Computed values

Crystal & Symmetry & System & Functional & Remark & Result \\
\hline
ordered LaIn$_{0.25}$Ga$_{0.75}$ & R-3m, No. 166 & (11-20) face, 8.0 Å film & HSE12s & - & calculated band gap 0.0 eV \\
Sc$_{4}$BBrCl$_{4}$ & C2/m, No. 12 & - & vdW-DF3-opt2 & doubtful: it includes the strain energy of another functional's geometry & formation energy -1.8 eV per atom \\
Sr4Sb2O & I4mm & - & TM & doubtful & formation energy -1.6 eV per atom \\
Co$_{4}$AlNiPt$_{4}$ & Cmmm, No. 65 & - & PBEsol+DMFT & - & largest lasting moment of a d shell in the paramagnet 1.445 μB; largest instantaneous moment of a d shell 1.851 μB; mass enhancement of the quasiparticles 3.260 \\